Simulation summary

Calculations on a substitutional indium impurity at the aluminum site (In_Al) in Zr-Nb-Al compound ZrNb2Al (P4/mmm, no. 123) (1 in 8) with r2SCAN+SOC yield an energy of substitution of 0.36 eV.
With DFT (LDA), we obtain for a substitutional copper impurity at the manganese site (Cu_Mn) in Ti-Mo-Mn compound TiMoMn4 (F-43m, no. 216) (1 in 16) (remark: doubtful: it includes the strain energy of another functional's geometry) an energy of substitution of 0.61 eV.
Calculations on a substitutional platinum impurity at the silver site (Pt_Ag) in Ag3AsO4 (P-43n, no. 218) (1 in 12) with DFT-PBEsol yield an energy of substitution of 1.04 eV.
Calculations on Ca substituting for Ba in BaLa2ZnO5 (I4/mcm) (1 in 4) with DFT (r2SCAN) yield an energy of substitution of 0.75 eV.